tetragonal vanadium molybdenum nitride V$_{3}$Mo$_{3}$N$_{4}$ in No. 99 by PET-OMat-S (machine-learned potential) -> formation energy from the elements -0.69 eV/atom
1T-CCl$_{2}$Sc$_{2}$ in No. 164 by DFT (LDA) -> formation energy from the elements -1.80 eV/atom
monoclinic K$_{2}$S$_{2}$SbScTe$_{2}$ in No. 10 by DFT-PBEsol -> formation energy from the elements -0.99 eV/atom
Ag3NbS2TeSe in Cm by PET-OMat-S (machine-learned potential) -> formation energy from the elements -0.44 eV/atom
MoWV8 in P-1 by DFT-HSE06 -> formation energy from the elements -0.05 eV/atom
tetragonal copper aluminum sulfide CuAlS$_{2}$ in No. 115 by DFT-PBEsol -> formation energy from the elements -0.83 eV/atom
TiTa5C3 in R3 by SG4 -> formation energy from the elements -0.67 eV/atom
orthorhombic W-Ag compound WAg$_{3}$ in No. 47 by optB86b-vdW (remark: doubtful: it includes the strain energy of another functional's geometry) -> formation energy from the elements 0.56 eV/atom
trigonal yttrium zirconium nitride Y$_{3}$Zr$_{2}$N$_{4}$ in No. 164 by DFT-PBEsol -> formation energy from the elements -1.68 eV/atom
monoclinic barium calcium tin telluride BaCaSn$_{2}$Te$_{4}$ in No. 10 by r2SCAN+SOC -> formation energy from the elements -1.05 eV/atom
monoclinic AgCuHgSe$_{2}$SnTe$_{2}$ in No. 5 by LAK (remark: doubtful: it includes the strain energy of another functional's geometry) -> formation energy from the elements -0.21 eV/atom
orthorhombic Ti-Nb compound Ti$_{2}$Nb in No. 63 by r2SCAN+SOC -> formation energy from the elements 0.09 eV/atom
monoclinic barium aluminum oxide Ba$_{2}$Al$_{2}$O$_{5}$ in No. 12 by DFT-PBEsol -> formation energy from the elements -2.91 eV/atom
tetragonal magnesium calcium telluride MgCaTe$_{2}$ in No. 123 by PET-OMAD-S (machine-learned potential) -> formation energy from the elements -1.20 eV/atom
rhombohedral AsCl$_{6}$Li$_{2}$Tl in No. 148 by DFT-HSE06 -> formation energy from the elements -1.24 eV/atom
WTi5C4Si2 in P3m1 by SCAN (remark: doubtful: it includes the strain energy of another functional's geometry) -> formation energy from the elements -0.80 eV/atom
orthorhombic AgAsS in No. 62 by PET-OMAD-S (machine-learned potential) -> formation energy from the elements -0.05 eV/atom
monoclinic Hg$_{4}$SSe$_{2}$Te in No. 8 by SG4 -> formation energy from the elements -0.13 eV/atom
orthorhombic Ti-Ir compound TiIr$_{2}$ in No. 65 by r2SCAN+rVV10 -> formation energy from the elements -0.85 eV/atom
orthorhombic BrCl$_{5}$GeRbTl in No. 44 by PET-OMAD-S (machine-learned potential) -> formation energy from the elements -1.17 eV/atom
monoclinic magnesium silver indium telluride MgAgInTe$_{3}$ in No. 8 by DFT-PBEsol -> formation energy from the elements -0.40 eV/atom
orthorhombic sodium bismuth hafnium oxide NaBiHf$_{2}$O$_{6}$ in No. 44 by DFT (LDA) (remark: doubtful: it includes the strain energy of another functional's geometry) -> formation energy from the elements -3.03 eV/atom
trigonal hafnium tantalum nitride Hf$_{2}$Ta$_{3}$N$_{4}$ in No. 164 by SevenNet-0 (machine-learned potential) -> formation energy from the elements -1.25 eV/atom
WRh3 in P63/mmc by optB88-vdW (remark: doubtful: it includes the strain energy of another functional's geometry) -> formation energy from the elements -0.27 eV/atom